compound & symmetry & system & functional & result \\
\hline
ZrWN2 & P4/mmm & - & r2SCAN+rVV10 & DOS within ~0.2 eV of E$_F$ 0.514 states/eV per atom; Fermi-surface average of v$_F$ 5.955 10⁵ m/s \\
tetragonal CsO$_2$ & - & - & AM05 & DOS within ~0.2 eV of E$_F$ 2.303 states/eV per atom; Fermi-surface average of v$_F$ 0.928 10⁵ m/s \\
AlYO$_3$ & R$\bar{3}$c, rhombohedral & - & PBE0 & calculated band gap E$_g$ 7.58 eV \\
ZrHf$_2$S$_5$Te & P3m1, trigonal & - & LDA & calculated band gap E$_g$ 0.00 eV \\
BiPb & R$\bar{3}$m, rhombohedral & - & TPSS & DOS within ~0.2 eV of E$_F$ 0.558 states/eV per atom; Fermi-surface average of v$_F$ 11.43 10⁵ m/s \\
GaScO$_3$ & C2/c, monoclinic & - & MACE-MPA-0 (machine-learned potential) & bulk modulus 111 GPa \\
Ta$_3$Hf$_2$C$_5$ & R$\bar{3}$m, rhombohedral & - & PBEsol & lowest zone-center optical phonon frequency (negative if imaginary) 87.75 cm^-1 \\
Ag$_3$Co & Pmm2, orthorhombic & +1.5% strain applied along the [100] axis & EAM (force field) & average volume per atom 15.8 Å³/atom \\